{"formula": "U2H2BrCl3", "sg": "P3m1", "xc": "r2SCAN+rVV10", "bromine 4p occupation number per atom": 5.2, "band center ε_4p − E_VBM of occupied Br states [eV]": -4.47, "chlorine 3p occupation number per atom": 5.3, "band center ε_3p − E_VBM of occupied Cl states [eV]": -5.36}
{"formula": "Ca-Pd-Ag compound Ca5PdAg2", "sg": "Pbam", "xc": "r²SCAN", "CIELAB lightness L*": 85, "colour parameter a*": 3, "b*": 8, "C* value in CIELAB color space": 9}
{"formula": "Na2CuSbS3", "sg": "P21/c", "xc": "r²SCAN", "ΔE_f [eV/atom]": -0.8}
{"formula": "sodium indium chromium sulfide Na3InCr2S6", "sg": "C2/m", "xc": "r²SCAN", "theoretical energy gap [eV]": 2.0}
{"formula": "Mg2NiRhSb2", "sg": "Ibam", "xc": "r²SCAN", "magnesium electric field gradient (V_zz) [×10²¹ V/m²]": -0.67, "EFG asymmetry parameter η at the Mg site": 0.21, "magnitude of the Mg quadrupole coupling constant [MHz]": 3.24, "max. NQR freq. (Mg) [MHz]": 0.965, "nickel electric field gradient (V_zz) [×10²¹ V/m²]": 2.31, "EFG asymmetry parameter η at the Ni site": 0.52}
{"formula": "potassium promethium yttrium selenide K3Pm2YSe6", "sg": "C2/m", "xc": "r2SCAN+rVV10", "a-axis electron effective mass [m_0]": 0.47, "electron effective mass along [010] [m_0]": 0.47, "electron effective mass perpendicular to the ab plane [m_0]": 0.73}
{"formula": "manganese bismuth telluride Mn2BiTe", "sg": "P-6m2", "xc": "r²SCAN", "interband ε_2 averaged over 800–2500 nm": 10}
{"formula": "yttrium zirconium selenide YZrSe3", "sg": "C2", "xc": "r2SCAN+rVV10", "average volume per atom [Å3/atom]": 26}
{"formula": "ZrHg3Se2Cl6", "sg": "P21/c", "xc": "r2SCAN+rVV10", "average Hg Bader charge [e]": 0.58, "average Zr Bader charge [e]": 2.45, "average Se Bader charge [e]": -0.12, "average Cl Bader charge [e]": -0.66}
{"formula": "Sc-Rh-Ir compound Sc4RhIr3", "sg": "I4/mmm", "xc": "r²SCAN", "CIELAB lightness L*": 78, "colour parameter a*": 3, "b*": 26, "C* value in CIELAB color space": 27}
{"formula": "YSc3In4", "sg": "Pmma", "xc": "r²SCAN", "indium 5p occupation number per atom": 2.4, "In 5p-band center vs. E_F (occupied states) [eV]": -2.58}
{"formula": "PoS", "sg": "P1", "xc": "r2SCAN+rVV10 shifted to the HSE06 gap", "index of refraction at 43° to the b-axis for a wavelength of 589 nm": 4.70, "refractive index for 589 nm light polarised at an angle of 18° to the a-axis": 5.77, "589 nm index of refraction with vibration direction nearly normal to (001)": 6.37}
{"formula": "CeK2I4Cl2", "sg": "C2/m", "xc": "r2SCAN+rVV10", "ΔE_f [eV/atom]": -1.8}
{"formula": "TlRb2AsF6", "sg": "R3", "xc": "r²SCAN", "average Rb Bader charge [e]": 0.91, "average Tl Bader charge [e]": 0.83, "average As Bader charge [e]": 2.05, "average F Bader charge [e]": -0.78}
{"formula": "SrEuAuSb", "sg": "F-43m", "xc": "HSE", "theoretical energy gap [eV]": 0.5}
{"formula": "Ca2B6O11", "sg": "P21/c", "xc": "r²SCAN", "mean Bader basin volume V_Bader of Ca [Å³]": 11.9, "mean Bader basin volume V_Bader of B [Å³]": 1.3, "mean Bader basin volume V_Bader of O [Å³]": 13.9}